formula & space group & case & theory & remark & result \\
\hline
In4BiSb2Se & I-42m, no. 121 & - & rev-vdW-DF2 & - & density of states within about 0.2 eV of the Fermi energy 0.263 states/eV per atom \\
Mg3ZnS4 & R-3m & - & HSE & - & atomic volume 17.2 A^3/atom \\
MgSeO & P213, no. 198 & - & DFT-LDA & doubtful: it includes the strain energy of another functional's geometry & ΔHf -1.46 eV atom⁻¹ \\
Sr4GeS5 & I4, no. 79 & - & HSE12s & - & calculated energy gap 3.13 eV \\
CsRbMg3SiAs4 & P2, no. 3 & +4.5% [010]/[100] shear strain & r²SCAN & - & mean NN distance 2.743 Å; min. Mg–1NN distance 2.597 Å; maximum first-shell Mg–neighbour separation r_max 3.063 Å \\
AgNCO & P21/m, no. 11 & (001) biaxial strain, ε = -1% & rVV10 & - & minimum optical phonon frequency ω_min at the Γ point (imaginary modes negative) 37.13 cm-1 \\
platinum diselenide & Fd-3m, no. 227 & cell parameters taken from PtS2 & r²SCAN & - & mean NN distance 2.476 Å; ⟨dNN⟩ (Se site, 3-fold coordination) 2.476 Å \\
Sr6S5Te & C2/m, no. 12 & - & PET-OMAD-S (machine-learned potential) & - & bulk modulus K 49 GPa \\